## CCCHCCF* → CCCHCC* + F* step on the (101) face of Al/Cu-terminated θ-CuAl2
harmonic transition-state theory on optB88-vdW//rev-vdW-DF2 results
remark: the same calculation in rev-vdW-DF2 missed its lab check on barriers
log10 of the forward rate constant in s⁻¹ at 200 °C: 8.5
log10 of the forward rate constant in s⁻¹ at 300 °C: 9.2
log10 of the forward rate constant in s⁻¹ at 400 °C: 9.7
lg(k_rev/s⁻¹) at 300 °C, site-normalised, unit coverages: -7.6

## alpha-quartz SiO2 [P3221], Al on Si's site next to Al on Si's site, in its lowest form at each charge
HSEsol results
remark: the supercell may bias an open shell's anisotropy; not checked against measurements
P_min (q = -1, E_F at VBM), lowest principal value of the elastic dipole tensor P_ij (P > 0 for expansion): 0.3 eV
elastic dipole P_mid (intermediate eigenvalue, positive for outward expansion of the crystal), charge -1, E_F = VBM: 4.1 eV
most positive principal value of the elastic dipole tensor for charge state -1, Fermi level pinned at the VBM (positive for an expansive defect): 6.8 eV